{"formula": "zinc-blende boron arsenide", "case": "C_{As}-C_{As} complex, q = 0, point group Cs", "xc": "HSE06 at r2SCAN's lattice", "remark": "the structure may be metastable in r2SCAN; further local modes may be missing", "minimum C-B bond distance at the defect in the 64-site cell with one k-point [Å]": 1.595, "⟨d(C–B)⟩ over 3 neighbours for the defect's C with the longer nearest B separation (64-site supercell, one k-point) [Å]": 1.626}